Relaxed structures from a DFT study of these cases:
- an O vacancy with added H near the interface of SiO2 on the polar faces of GaN
- an O vacancy near the interface of SiO2 on the polar faces of GaN

They can include metastable forms and reference structures, such as a clean host or a free molecule. Learned potentials proposed many of the starting structures, and made any amorphous part.

A periodic cell (Ga79H7N75O72Si33, net moment 1 μB), relaxed in r2SCAN:
266
Lattice="11.4786 0 0 -0.4415 11.4701 0 0.483 -0.349 25.1699" pbc="T T T"
N 8.533 7.239 0.524
N 2.253 8.887 0.459
N 4.578 11.07 0.538
N 5.424 7.938 0.599
N 9.361 4.185 0.667
N 6.241 4.929 0.696
N 3.188 5.792 0.723
N 0.111 6.48 0.689
N 1.874 0.485 0.843
N 7.18 1.929 0.837
N 0.995 3.483 0.83
N 10.71 9.585 0.837
N 7.719 10.365 0.823
N 10.312 1.194 0.899
N 4.105 2.747 0.939
Ga 4.065 9.315 1.179
Ga 6.734 0.112 1.346
Ga 3.716 0.887 1.321
Ga 8.032 5.454 1.268
Ga 1.819 7.112 1.332
Ga 10.29 7.759 1.301
Ga 7.209 8.554 1.317
Ga 8.964 2.432 1.428
Ga 2.74 4.007 1.427
Ga 11.106 4.745 1.36
Ga 4.983 6.207 1.406
Ga 1.017 10.131 1.358
Ga 0.554 1.723 1.514
Ga 5.882 3.206 1.479
Ga 9.448 10.9 1.507
N 8.053 5.504 3.233
N 4.092 9.303 3.174
N 6.742 0.126 3.299
N 3.679 0.894 3.293
N 2.759 3.989 3.346
N 11.136 4.731 3.307
N 4.977 6.254 3.311
N 1.88 7.055 3.269
N 10.256 7.785 3.259
N 7.182 8.537 3.25
N 1.017 10.085 3.294
N 0.577 1.688 3.418
N 8.942 2.442 3.366
N 5.87 3.204 3.388
N 9.411 10.851 3.414
Ga 0.106 6.521 3.942
Ga 8.502 7.269 3.944
Ga 5.41 8.053 3.93
Ga 2.349 8.829 3.942
Ga 4.539 11.077 3.94
Ga 1.915 0.393 3.977
Ga 10.281 1.177 4.034
Ga 7.179 1.903 3.997
Ga 4.086 2.684 3.986
Ga 0.993 3.483 4.005
Ga 9.367 4.241 3.968
Ga 6.314 4.996 3.988
Ga 3.205 5.772 3.967
Ga 10.739 9.553 3.974
Ga 7.623 10.324 3.968
N 1.896 0.384 5.913
N 7.168 1.913 5.923
N 4.078 2.692 5.926
N 0.996 3.464 5.924
N 9.368 4.243 5.905
N 6.304 5 5.917
N 3.227 5.76 5.892
N 0.123 6.518 5.887
N 8.502 7.275 5.891
N 5.426 8.046 5.877
N 2.351 8.827 5.882
N 10.746 9.557 5.906
N 7.63 10.321 5.908
N 4.543 11.085 5.889
N 10.283 1.164 5.964
Ga 8.932 2.449 6.546
Ga 1.909 7.04 6.523
Ga 6.747 0.124 6.571
Ga 3.657 0.888 6.562
Ga 0.594 1.671 6.579
Ga 5.855 3.213 6.564
Ga 2.752 3.989 6.567
Ga 11.145 4.727 6.551
Ga 8.052 5.508 6.605
Ga 4.984 6.273 6.588
Ga 10.266 7.79 6.556
Ga 7.182 8.546 6.583
Ga 4.115 9.31 6.578
Ga 1.021 10.08 6.591
Ga 9.408 10.818 6.557
N 1.935 7.039 8.434
N 6.763 0.128 8.51
N 3.65 0.887 8.498
N 0.606 1.66 8.522
N 8.921 2.447 8.463
N 5.845 3.222 8.499
N 2.722 3.997 8.496
N 11.142 4.707 8.481
N 4.991 6.269 8.531
N 10.263 7.788 8.495
N 7.195 8.549 8.528
N 4.134 9.304 8.513
N 1.025 10.081 8.547
N 9.437 10.803 8.493
N 8.034 5.501 8.556
Ga 10.268 1.164 9.028
Ga 0.169 6.517 9.017
Ga 7.161 1.933 9.14
Ga 4.053 2.711 9.075
Ga 9.372 4.212 9.147
Ga 1.914 0.383 9.233
Ga 0.98 3.45 9.201
Ga 3.221 5.765 9.189
Ga 8.506 7.28 9.214
Ga 2.368 8.793 9.179
Ga 10.758 9.536 9.217
Ga 7.671 10.332 9.171
Ga 4.544 11.093 9.163
Ga 6.261 4.982 9.255
Ga 5.444 8.037 9.253
N 10.235 1.172 10.901
N 0.231 6.507 10.878
N 3.989 2.746 10.955
N 7.137 1.949 11.079
N 9.362 4.196 11.08
N 3.236 5.75 11.106
N 2.394 8.784 11.081
N 7.741 10.357 11.109
N 4.547 11.133 11.095
N 0.906 3.416 11.214
N 8.522 7.258 11.185
N 5.498 8.031 11.209
N 10.796 9.48 11.243
N 1.931 0.391 11.278
N 6.223 4.941 11.261
Ga 11.115 4.833 11.618
Ga 6.782 0.141 11.687
Ga 3.768 1.011 11.715
Ga 0.441 1.553 11.708
Ga 8.924 2.403 11.68
Ga 5.726 3.105 11.732
Ga 10.36 7.592 11.67
Ga 9.536 10.89 11.685
Ga 2.728 3.992 11.802
Ga 8.021 5.442 11.782
Ga 1.916 7.013 11.784
Ga 7.251 8.605 11.877
Ga 4.131 9.33 11.879
Ga 1.129 10 11.901
Ga 4.927 6.287 11.957
O 10.652 6.019 13.079
O 10.957 0.308 13.195
O 4.909 2.052 13.214
H 2.72 3.928 13.327
H 1.709 6.903 13.294
O 6.714 -0.078 13.452
O 8.975 2.013 13.452
O 8.192 5.307 13.577
O 7.434 8.974 13.664
O 1.442 9.733 13.666
O 4.811 6.375 13.797
Si 9.837 0.925 14.267
Si 9.616 5.571 14.258
Si 7.088 10.383 14.393
Si 4.981 2.409 14.815
O 8.508 11.134 14.8
O 6.084 3.618 14.911
Si 2.384 9.483 14.933
O 10.134 4.248 15.011
O 3.165 8.069 15.004
O 3.514 10.659 15.003
Si 3.959 6.668 15.135
O 3.527 2.896 15.331
O 2.846 5.479 15.342
O 9.637 6.822 15.295
O 10.613 1.671 15.48
O 0.997 3.51 15.699
O 6.095 10.228 15.687
O 5.437 1.188 15.766
Si 10.912 3.196 15.949
Si 2.518 4.011 15.922
Si 4.739 11.067 15.98
O 7.411 5.789 16.083
Si 6.809 4.265 16.204
O 1.491 9.582 16.275
Si 8.54 6.918 16.462
O 4.835 6.746 16.554
O 7.928 3.235 16.745
O 8.151 8.484 16.676
O 10.441 9.872 16.853
O 5.67 4.404 17.357
O 10.386 3.322 17.5
O 2.676 4.08 17.514
Si 0.449 9.592 17.464
Si 8.966 9.634 17.487
O 4.272 10.78 17.513
O 8.039 10.945 17.709
Si 5.319 5.908 17.874
O 9.154 6.47 17.899
Si 8.86 3.167 18.076
O 0.499 8.167 18.261
O 0.866 10.78 18.506
O 6.643 6.401 18.738
O 8.621 1.787 18.875
Si 2.775 4.868 18.894
O 4.105 5.8 18.94
Si 4.862 -0.134 19.019
Si 7.982 0.312 19.019
O 9.332 9.168 19.009
O 8.404 4.337 19.116
O 1.497 5.828 19.144
Si 8.185 5.946 19.09
O 6.39 0.359 19.19
O 3.931 1.185 19.221
Si 1.022 7.319 19.53
Si 1.125 -0.136 20.014
O 2.866 3.676 19.969
O 4.018 10.137 20.076
O 1.542 1.417 20.18
Si 3.024 2.095 20.215
O 2.288 8.091 20.185
Si 9.39 10.08 20.349
O 8.085 11.026 20.361
O 8.672 6.567 20.509
O 10.633 11.104 20.455
O 11.299 7.143 20.624
Si 2.826 9.422 20.925
O 1.622 10.496 21.036
Si 9.852 7.36 21.284
O 9.503 8.931 21.472
O 3.76 2.089 21.646
O 5.496 0.234 22.433
O 3.176 8.958 22.468
Si 4.726 1.585 22.801
O 9.879 6.803 22.854
O 5.561 8.683 23.342
O 5.587 2.831 23.447
O 8.386 4.301 23.513
O 11.093 4.508 23.519
O 2.352 4.996 23.506
O 1.05 7.648 23.498
O 9.771 2.167 23.611
O 5.138 5.784 23.627
O 7.295 6.512 23.595
O 1.132 1.216 23.709
Ga 5.545 10.522 23.708
O 7.272 11.106 23.746
Si 2.214 8.708 23.787
O 8.33 8.651 23.8
O 9.907 10.66 23.801
Ga 6.63 4.292 23.931
Ga 0.717 5.881 23.887
O 1.577 10.21 23.873
O 3.696 1.014 23.969
Si 9.796 3.71 24.014
Si 8.76 7.127 23.963
H 3.428 7.179 23.99
Si 5.937 7.314 24.018
Ga 10.886 0.88 24.106
Si 3.575 5.726 24.175
Si 8.453 10.18 24.235
Si 2.291 0.282 24.263
H 7.689 1.56 24.982
H 1.479 3.065 24.978
H 11.149 9.346 24.99
H 4.658 2.458 25.095

A periodic cell (Ga79H7N75O72Si33, charge -1), relaxed in r2SCAN:
266
Lattice="11.4786 0 0 -0.4415 11.4701 0 0.483 -0.349 25.1699" pbc="T T T"
N 2.278 8.865 0.4
N 8.466 7.237 0.514
N 4.578 11.116 0.615
N 9.395 4.21 0.702
N 6.241 4.905 0.707
N 0.134 6.502 0.72
N 5.378 7.996 0.683
N 10.703 9.59 0.836
N 7.71 10.369 0.835
N 1.877 0.478 0.861
N 10.307 1.206 0.916
N 7.194 1.941 0.892
N 1.01 3.481 0.863
N 4.102 2.739 0.988
N 3.216 5.777 0.95
Ga 8.003 5.453 1.241
Ga 10.265 7.749 1.247
Ga 4.062 9.335 1.196
Ga 1.914 7.043 1.261
Ga 7.16 8.554 1.304
Ga 1.024 10.103 1.333
Ga 6.745 0.13 1.377
Ga 3.714 0.905 1.358
Ga 8.971 2.46 1.431
Ga 2.771 4.058 1.428
Ga 11.138 4.767 1.363
Ga 4.954 6.198 1.372
Ga 0.557 1.729 1.518
Ga 5.873 3.218 1.5
Ga 9.439 10.905 1.495
N 8.057 5.504 3.247
N 10.241 7.789 3.246
N 4.079 9.323 3.219
N 6.744 0.132 3.343
N 3.673 0.896 3.342
N 11.144 4.738 3.33
N 1.865 7.084 3.298
N 7.18 8.553 3.271
N 1.014 10.088 3.29
N 0.57 1.687 3.436
N 8.945 2.45 3.389
N 5.867 3.205 3.43
N 2.753 3.96 3.404
N 5.014 6.267 3.354
N 9.407 10.857 3.421
Ga 3.21 5.781 3.886
Ga 0.113 6.54 3.912
Ga 8.494 7.272 3.919
Ga 5.407 8.055 3.918
Ga 2.339 8.827 3.941
Ga 10.733 9.548 3.942
Ga 1.906 0.392 3.967
Ga 10.276 1.181 4.024
Ga 7.18 1.914 3.999
Ga 4.079 2.692 3.997
Ga 0.997 3.486 4.005
Ga 9.373 4.255 3.954
Ga 6.317 5.007 3.983
Ga 7.624 10.322 3.962
Ga 4.535 11.08 3.951
N 1.889 0.386 5.928
N 7.17 1.916 5.945
N 0.986 3.464 5.945
N 9.365 4.247 5.916
N 6.306 4.999 5.941
N 3.223 5.767 5.882
N 0.113 6.525 5.896
N 8.497 7.28 5.898
N 5.421 8.059 5.905
N 2.345 8.839 5.912
N 10.741 9.561 5.904
N 7.63 10.325 5.928
N 4.541 11.092 5.927
N 10.278 1.165 5.977
N 4.079 2.692 5.962
Ga 8.932 2.456 6.534
Ga 2.75 4.003 6.538
Ga 11.14 4.735 6.532
Ga 1.905 7.036 6.489
Ga 10.261 7.793 6.534
Ga 9.407 10.821 6.542
Ga 6.75 0.13 6.562
Ga 3.649 0.896 6.551
Ga 0.588 1.676 6.565
Ga 5.856 3.216 6.555
Ga 8.05 5.512 6.588
Ga 4.973 6.272 6.551
Ga 7.181 8.548 6.565
Ga 4.108 9.314 6.573
Ga 1.009 10.084 6.574
N 1.925 7.04 8.431
N 6.761 0.133 8.529
N 3.64 0.896 8.513
N 0.602 1.663 8.531
N 8.917 2.449 8.469
N 5.843 3.221 8.51
N 2.717 4.006 8.494
N 11.135 4.711 8.483
N 4.986 6.267 8.533
N 10.256 7.795 8.496
N 7.195 8.552 8.541
N 9.428 10.807 8.5
N 8.031 5.505 8.562
N 4.124 9.311 8.558
N 1.01 10.088 8.559
Ga 10.263 1.169 9.016
Ga 0.157 6.518 8.995
Ga 7.161 1.941 9.132
Ga 4.046 2.724 9.059
Ga 9.368 4.215 9.13
Ga 2.329 8.788 9.136
Ga 4.543 11.127 9.125
Ga 1.905 0.391 9.223
Ga 0.977 3.458 9.175
Ga 6.26 4.98 9.231
Ga 3.212 5.768 9.168
Ga 8.508 7.279 9.198
Ga 5.457 8.018 9.2
Ga 10.742 9.54 9.204
Ga 7.669 10.335 9.168
N 10.23 1.177 10.899
N 0.22 6.515 10.866
N 3.984 2.752 10.95
N 7.123 1.945 11.087
N 9.353 4.195 11.074
N 3.224 5.759 11.098
N 2.368 8.79 11.091
N 7.736 10.359 11.123
N 4.532 11.143 11.114
N 0.901 3.426 11.209
N 8.506 7.262 11.184
N 5.482 8.041 11.232
N 1.926 0.398 11.292
N 6.213 4.947 11.253
N 10.788 9.48 11.252
Ga 4.124 9.331 11.472
Ga 11.104 4.834 11.599
Ga 6.794 0.15 11.707
Ga 3.744 1.039 11.739
Ga 0.436 1.572 11.69
Ga 8.918 2.406 11.671
Ga 5.717 3.111 11.721
Ga 10.347 7.59 11.663
Ga 9.534 10.898 11.682
Ga 2.717 3.994 11.79
Ga 8.014 5.44 11.767
Ga 1.891 6.991 11.782
Ga 7.266 8.61 11.89
Ga 1.093 10.025 11.917
Ga 4.911 6.257 11.953
O 10.636 6.02 13.063
O 10.945 0.298 13.196
O 4.879 2.02 13.21
H 2.731 3.939 13.317
H 1.682 6.921 13.292
O 8.933 1.977 13.438
O 6.64 -0.169 13.452
O 8.179 5.292 13.56
O 7.397 8.929 13.688
O 1.476 9.755 13.665
O 4.802 6.341 13.786
Si 9.602 5.563 14.242
Si 9.816 0.91 14.258
Si 7.064 10.347 14.411
Si 4.958 2.397 14.812
O 8.485 11.112 14.768
O 6.064 3.605 14.873
O 3.181 8.062 14.902
Si 2.387 9.471 14.947
O 10.123 4.233 14.978
O 3.536 10.63 14.99
Si 3.942 6.65 15.117
O 3.506 2.892 15.326
O 2.822 5.471 15.338
O 9.623 6.814 15.274
O 10.581 1.662 15.47
O 0.974 3.492 15.673
O 6.095 10.221 15.72
O 5.42 1.179 15.763
Si 10.888 3.188 15.937
Si 2.49 4 15.928
O 7.378 5.811 16.031
Si 4.732 11.057 16.004
Si 6.783 4.285 16.161
O 1.526 9.515 16.301
Si 8.521 6.922 16.439
O 4.805 6.766 16.528
O 7.906 3.264 16.707
O 8.181 8.499 16.657
O 10.495 9.853 16.856
O 5.625 4.415 17.294
O 10.352 3.325 17.479
O 2.619 4.059 17.515
Si 0.486 9.553 17.509
Si 9.014 9.629 17.489
O 4.239 10.761 17.517
O 8.102 10.953 17.684
Si 5.275 5.909 17.847
O 9.119 6.447 17.865
Si 8.819 3.178 18.053
O 0.497 8.121 18.29
O 0.925 10.749 18.529
O 6.604 6.404 18.683
O 8.565 1.795 18.833
Si 2.747 4.826 18.915
O 4.053 5.79 18.889
Si 8.009 0.289 19.004
O 9.367 9.17 19.007
Si 4.878 -0.227 19.055
O 8.359 4.342 19.092
Si 8.141 5.953 19.067
O 6.421 0.231 19.169
O 1.45 5.757 19.184
O 3.995 1.113 19.294
Si 0.982 7.255 19.579
O 2.91 3.62 19.958
O 4.031 10.002 20.05
Si 1.205 -0.178 20.06
O 2.268 8.011 20.194
O 1.655 1.36 20.285
Si 3.135 2.063 20.303
O 8.155 11.053 20.345
Si 9.44 10.078 20.359
O 8.609 6.609 20.455
O 10.697 11.084 20.458
O 11.238 7.093 20.646
Si 2.855 9.311 20.957
O 1.673 10.409 21.054
Si 9.784 7.338 21.312
O 9.512 8.93 21.471
H 4.055 6.372 21.626
O 3.96 2.164 21.677
O 5.33 0.04 22.387
O 3.159 8.809 22.488
Si 4.839 1.496 22.847
O 9.67 6.745 22.828
Si 4.085 5.878 23.025
O 5.088 4.62 23.081
O 2.562 5.527 23.447
O 5.595 8.868 23.45
O 6.007 2.311 23.616
O 9.83 2.27 23.594
O 8.426 4.437 23.629
O 11.181 4.602 23.583
O 0.921 7.782 23.575
O 1.119 1.241 23.746
O 7.014 6.554 23.677
O 7.743 -0.281 23.78
Si 2.175 8.746 23.805
O 8.317 8.653 23.797
O 1.644 10.277 23.83
Ga 5.568 10.622 23.797
O 9.891 10.687 23.81
Ga 6.608 4.12 23.901
Ga 0.87 5.963 23.929
Si 8.539 7.071 23.947
O 3.691 1.085 23.981
Si 9.856 3.807 24.044
Ga 10.857 0.915 24.118
Si 5.617 7.405 24.062
Si 8.433 10.178 24.235
Si 2.308 0.332 24.28
H 7.635 1.579 25.036
H 1.492 3.061 25.011
H 11.134 9.342 24.987
H 4.667 2.429 25.143

A periodic cell (Ga79H7N75O72Si33, charge -1), relaxed in r2SCAN:
266
Lattice="11.4786 0 0 -0.4415 11.4701 0 0.483 -0.349 25.1699" pbc="T T T"
N 2.276 8.856 0.431
N 8.452 7.227 0.504
N 4.57 11.107 0.588
N 9.355 4.194 0.705
N 6.224 4.909 0.73
N 3.21 5.78 0.701
N 0.099 6.49 0.722
N 10.699 9.579 0.839
N 7.72 10.375 0.849
N 1.867 0.464 0.853
N 10.306 1.207 0.924
N 7.175 1.933 0.891
N 0.997 3.485 0.855
N 4.09 2.736 0.961
N 5.432 8.025 0.979
Ga 4.113 9.299 1.156
Ga 3.71 0.883 1.336
Ga 7.988 5.463 1.256
Ga 5.001 6.274 1.343
Ga 1.862 7.081 1.278
Ga 10.231 7.747 1.255
Ga 7.157 8.561 1.338
Ga 1.023 10.094 1.336
Ga 6.731 0.112 1.371
Ga 8.953 2.443 1.44
Ga 2.758 4.033 1.416
Ga 11.1 4.75 1.365
Ga 0.558 1.721 1.509
Ga 5.865 3.214 1.503
Ga 9.44 10.903 1.507
N 4.051 9.353 3.249
N 6.738 0.129 3.343
N 3.665 0.908 3.327
N 11.131 4.732 3.327
N 8.046 5.509 3.257
N 4.965 6.229 3.34
N 1.883 7.058 3.261
N 10.246 7.783 3.252
N 7.224 8.563 3.329
N 1.003 10.081 3.295
N 0.575 1.69 3.43
N 8.937 2.447 3.395
N 5.86 3.199 3.426
N 2.75 3.992 3.359
N 9.411 10.863 3.432
Ga 5.402 8.06 3.824
Ga 3.21 5.779 3.949
Ga 0.11 6.533 3.904
Ga 8.5 7.273 3.946
Ga 2.342 8.83 3.938
Ga 10.727 9.548 3.95
Ga 1.906 0.387 3.963
Ga 10.279 1.184 4.026
Ga 7.172 1.905 4.001
Ga 4.073 2.695 3.983
Ga 0.992 3.488 3.993
Ga 9.356 4.253 3.959
Ga 6.298 5.006 3.978
Ga 7.626 10.329 3.982
Ga 4.526 11.084 3.956
N 1.887 0.385 5.924
N 7.165 1.92 5.947
N 4.069 2.699 5.948
N 0.991 3.467 5.932
N 9.363 4.247 5.919
N 6.301 5.001 5.937
N 3.214 5.765 5.906
N 0.117 6.524 5.886
N 8.503 7.274 5.919
N 5.418 8.054 5.874
N 2.335 8.83 5.91
N 10.737 9.56 5.911
N 7.629 10.336 5.945
N 4.538 11.101 5.935
N 10.279 1.169 5.979
Ga 8.929 2.455 6.535
Ga 11.139 4.734 6.528
Ga 4.979 6.284 6.548
Ga 1.897 7.04 6.506
Ga 10.263 7.792 6.54
Ga 7.171 8.547 6.549
Ga 9.406 10.823 6.548
Ga 6.746 0.134 6.569
Ga 3.646 0.899 6.551
Ga 0.588 1.677 6.562
Ga 5.849 3.22 6.551
Ga 2.745 3.998 6.553
Ga 8.046 5.51 6.593
Ga 4.112 9.308 6.55
Ga 1.008 10.084 6.573
N 1.924 7.04 8.44
N 6.761 0.137 8.535
N 3.639 0.9 8.512
N 0.602 1.666 8.528
N 8.916 2.45 8.47
N 5.839 3.223 8.508
N 2.716 4.006 8.502
N 11.136 4.712 8.48
N 4.986 6.269 8.532
N 10.26 7.795 8.501
N 7.194 8.553 8.535
N 4.124 9.311 8.546
N 9.431 10.809 8.505
N 8.03 5.504 8.566
N 1.012 10.09 8.558
Ga 10.264 1.171 9.016
Ga 0.157 6.517 9.002
Ga 7.16 1.945 9.133
Ga 4.046 2.725 9.065
Ga 9.369 4.216 9.131
Ga 2.333 8.792 9.134
Ga 4.541 11.126 9.119
Ga 1.904 0.393 9.222
Ga 0.974 3.458 9.181
Ga 6.259 4.982 9.233
Ga 3.215 5.77 9.173
Ga 8.506 7.281 9.195
Ga 5.457 8.022 9.196
Ga 10.744 9.541 9.206
Ga 7.668 10.335 9.164
N 10.232 1.179 10.899
N 0.224 6.515 10.872
N 3.987 2.754 10.954
N 7.126 1.95 11.088
N 9.356 4.198 11.075
N 3.228 5.76 11.103
N 2.371 8.792 11.088
N 7.738 10.361 11.12
N 4.534 11.145 11.112
N 0.902 3.426 11.212
N 8.509 7.264 11.183
N 5.485 8.044 11.232
N 1.928 0.4 11.291
N 6.216 4.95 11.256
N 10.791 9.481 11.254
Ga 4.127 9.333 11.472
Ga 11.106 4.835 11.605
Ga 6.797 0.152 11.702
Ga 3.746 1.039 11.735
Ga 0.437 1.571 11.695
Ga 8.921 2.409 11.672
Ga 5.721 3.114 11.725
Ga 10.349 7.592 11.664
Ga 9.536 10.9 11.679
Ga 2.719 3.996 11.795
Ga 8.017 5.443 11.77
Ga 1.896 6.994 11.785
Ga 7.27 8.612 11.887
Ga 1.097 10.026 11.915
Ga 4.916 6.261 11.958
O 10.642 6.023 13.066
O 10.955 0.305 13.193
O 4.891 2.034 13.213
H 2.729 3.939 13.321
H 1.693 6.929 13.296
O 6.651 -0.162 13.449
O 8.943 1.984 13.439
O 8.186 5.3 13.563
O 7.408 8.935 13.685
O 1.491 9.752 13.66
O 4.818 6.353 13.791
Si 9.61 5.566 14.246
Si 9.827 0.916 14.257
Si 7.075 10.353 14.406
Si 4.971 2.408 14.814
O 8.496 11.118 14.767
O 6.075 3.616 14.886
O 3.199 8.07 14.92
Si 2.4 9.477 14.945
O 10.133 4.234 14.977
O 3.546 10.639 14.98
Si 3.961 6.657 15.127
O 3.519 2.9 15.33
O 2.837 5.479 15.335
O 9.638 6.813 15.283
O 10.598 1.667 15.467
O 0.989 3.503 15.681
O 6.104 10.226 15.715
O 5.436 1.187 15.758
Si 10.902 3.192 15.937
Si 2.506 4.012 15.93
O 7.4 5.804 16.046
Si 4.743 11.067 15.994
Si 6.799 4.281 16.178
O 1.531 9.53 16.294
O 4.823 6.761 16.541
Si 8.539 6.919 16.451
O 7.919 3.253 16.718
O 8.186 8.494 16.658
O 10.496 9.851 16.853
O 5.648 4.416 17.317
O 10.369 3.328 17.48
O 2.647 4.081 17.516
Si 0.493 9.566 17.502
Si 9.016 9.628 17.486
O 4.246 10.78 17.506
O 8.104 10.952 17.682
Si 5.303 5.913 17.866
O 9.145 6.453 17.877
Si 8.84 3.175 18.06
O 0.523 8.145 18.3
O 0.922 10.772 18.514
O 6.638 6.407 18.693
O 8.6 1.791 18.841
Si 2.768 4.845 18.917
O 4.085 5.796 18.915
Si 4.881 -0.188 19.037
Si 8.014 0.294 19.001
O 9.366 9.164 19.003
O 8.382 4.341 19.097
Si 8.173 5.953 19.082
O 6.423 0.275 19.152
O 1.48 5.786 19.179
O 3.988 1.148 19.27
Si 1.013 7.281 19.587
Si 1.19 -0.161 20.043
O 2.908 3.639 19.961
O 4.034 10.05 20.038
O 1.63 1.381 20.25
O 2.297 8.032 20.217
Si 3.111 2.076 20.284
O 8.14 11.036 20.341
Si 9.435 10.073 20.353
O 10.685 11.09 20.442
O 8.66 6.587 20.477
O 11.275 7.11 20.656
Si 2.868 9.357 20.951
O 1.667 10.439 21.043
Si 9.825 7.339 21.331
O 9.521 8.928 21.466
O 3.909 2.139 21.675
O 5.393 0.06 22.373
Si 5.953 7.528 22.546
O 3.218 8.904 22.481
Si 4.807 1.477 22.83
O 9.746 6.78 22.865
O 4.982 4.921 23.407
O 7.081 6.577 23.449
O 11.044 4.553 23.537
O 1.088 7.625 23.495
O 5.647 8.783 23.513
O 9.755 2.208 23.628
O 5.883 2.431 23.568
O 8.346 4.374 23.611
O 2.283 4.947 23.589
O 1.116 1.186 23.725
O 7.731 -0.296 23.791
H 3.729 6.992 23.835
Si 2.248 8.68 23.802
O 8.347 8.67 23.79
Ga 5.566 10.561 23.772
O 9.893 10.682 23.821
Ga 6.555 4.181 23.942
Ga 0.733 5.87 23.931
Si 8.543 7.09 23.937
O 1.607 10.187 23.863
O 3.686 0.993 23.959
Si 9.762 3.751 24.049
Ga 10.856 0.904 24.126
Si 3.685 5.531 24.081
Si 2.289 0.26 24.266
Si 8.435 10.183 24.256
H 7.64 1.567 25.034
H 1.489 3.092 25
H 11.124 9.352 24.993
H 4.681 2.418 25.116
